Simulation summary

4H-silicon carbide, Al$_\text{Si}$-B$_\text{Si}$ pair, 4H, charge 0, sites Si[4 C, 1.88–1.89 Å] and Si[4 C, 1.89–1.90 Å] by r2SCAN (remark: such values missed their lab check) → Si 2p binding-energy shift from the defect-free crystal in the initial-state approximation (average of 2 atoms 2.8 Å from the defect center) -0.12 eV, initial-state C 1s BE shift vs. pristine bulk (one atom, 3.3 Å from defect center) -0.62 eV, Si 2p binding-energy shift from the defect-free crystal in the initial-state approximation (average of 2 atoms 3.9 Å from the defect center) 0.07 eV, initial-state Si 2p BE shift vs. pristine bulk (one atom, 4.4 Å from defect center) -0.05 eV, C 1s binding-energy shift from the defect-free crystal in the initial-state approximation (average of 2 atoms 4.5 Å from the defect center) 0.27 eV